Simulation summary

## H-terminated Si(001)-(2×1) slab with both in-plane lattice constants changed by −3.0%, neutral Ga atom on Si's site, calculated in a cell of 2.22 square nanometers
HSE06-D3(BJ)//r2SCAN+rVV10 results
remark: r2SCAN+rVV10 missed its lab check; its electronic state is in doubt
segregation energy from the ninth atomic layer to the top atomic layer (negative if favourable): -0.08 eV
surface segregation energy from the 9th to the 2nd atomic layer, negative if favored: 0.01 eV
ΔE_seg, 9th-to-3rd-layer inter-row site, negative = favorable: -0.18 eV
E_seg from layer 9 to layer 3 under a dimer row, negative if favourable: 0.15 eV
segregation energy, ninth to fourth atomic layer between the dimer rows, negative values favorable: -0.10 eV
segregation energy from the ninth atomic layer to the fourth atomic layer (under a dimer row), negative if favorable: 0.17 eV